Simulation summary

| crystal | space group | theory | elastic stiffness c13 [GPa] | elastic stiffness c33 [GPa] | elastic stiffness c44 [GPa] | Poisson's ratio νH in the Hill approximation | longitudinal sound velocity vl (polycrystalline) [km/s] | transverse elastic wave velocity in the polycrystal [km/s] |
|---|---|---|---|---|---|---|---|---|
| strontium bismuth iodide Sr₂BiI | R3̄m | DFT-LDA | 20.55 | 34.47 | 20.72 | 0.259 | 2.970 | 1.695 |